Compound & Theory & Result \\
\hline
AgCl(100)/WSe₂(0001) junction & r²SCAN+rVV10 with HSE06 band edges & valence-band edge of AgCl above that of WSe₂ -0.630 eV; conduction-band edge of AgCl above that of WSe₂ 0.314 eV \\
R3m GeTe(11-20) on Ia-3d Y3Al5O12(110) & r²SCAN+rVV10 with HSE06 band edges & valence-band edge of GeTe above that of Y₃Al₅O₁₂ 3.98 eV; conduction-band edge of GeTe above that of Y₃Al₅O₁₂ -1.57 eV \\
InSe(0001) [P6₃/mmc]/As₂Te₃(100) junction & r²SCAN+rVV10 with HSE06 band edges & valence-band edge of InSe above that of As₂Te₃ -0.721 eV; conduction-band edge of InSe above that of As₂Te₃ -0.265 eV \\
HfS₂(0001)/Ba₂ZnN₂(101) junction & r²SCAN+rVV10 with HSE06 band edges & valence-band edge of HfS₂ above that of Ba₂ZnN₂ -1.04 eV; conduction-band edge of HfS₂ above that of Ba₂ZnN₂ -0.373 eV \\
Ba₂PbO₄(001)/TiO₂(100) [P4₂/mnm] junction, lattice match 2 & r²SCAN+rVV10 with HSE06 band edges & valence-band edge of Ba₂PbO₄ above that of TiO₂ 2.20 eV; conduction-band edge of Ba₂PbO₄ above that of TiO₂ 1.24 eV \\
P-4m2 Si3Ge(110) [diamond structure (100)] on I-42m Cu2HgGeS4(001) & r²SCAN+rVV10 with HSE06 band edges & valence-band edge of Si₃Ge above that of Cu₂HgGeS₄ 0.524 eV; conduction-band edge of Si₃Ge above that of Cu₂HgGeS₄ 0.265 eV \\
Sr₂Nb₂O₇(010)/Si(100) junction & r²SCAN+rVV10 with HSE06 band edges & valence-band edge of Sr₂Nb₂O₇ above that of Si -3.35 eV; conduction-band edge of Sr₂Nb₂O₇ above that of Si -0.419 eV \\
P-3m1 Mg3Nb6O11(01-12) on Cmc21 BaMgF4(010) & r²SCAN+rVV10 with HSE06 band edges & valence-band edge of Mg₃Nb₆O₁₁ above that of BaMgF₄ 7.06 eV; conduction-band edge of Mg₃Nb₆O₁₁ above that of BaMgF₄ -1.22 eV \\
B(101̄1)/AlPO₄(0001) junction & r²SCAN+rVV10 with HSE06 band edges & valence-band edge of B above that of AlPO₄ 5.00 eV; conduction-band edge of B above that of AlPO₄ -0.785 eV \\
Pnma Sb2S3(100) on P-4m2 InGaSb2(100) [zincblende (110)] & r²SCAN+rVV10 with HSE06 band edges & valence-band edge of Sb₂S₃ above that of InGaSb₂ -1.47 eV; conduction-band edge of Sb₂S₃ above that of InGaSb₂ 0.200 eV \\
BaZnF₄(010)/Sr₂Nb₂O₇(010) junction & r²SCAN+rVV10 with HSE06 band edges & valence-band edge of BaZnF₄ above that of Sr₂Nb₂O₇ -1.63 eV; conduction-band edge of BaZnF₄ above that of Sr₂Nb₂O₇ 1.48 eV \\
Ba₂MgWO₆(111)/Al₄C₃(0001) junction & r²SCAN+rVV10 with HSE06 band edges & valence-band edge of Ba₂MgWO₆ above that of Al₄C₃ -2.35 eV; conduction-band edge of Ba₂MgWO₆ above that of Al₄C₃ -0.203 eV \\